Crystal & Space group & System & Theory & Result \\
\hline
CuI (copper iodide) & - & two-dimensional crystal, uniaxial strain of -1.5% in the sheet plane, transverse to the shortest primitive vector & DFT (PBE) & calculated energy band gap 2.04 eV \\
SnSSe & Cm & +1.6% equibiaxial strain in (001) & HSE06@PBE & calculated minimum direct band gap 1.501 eV \\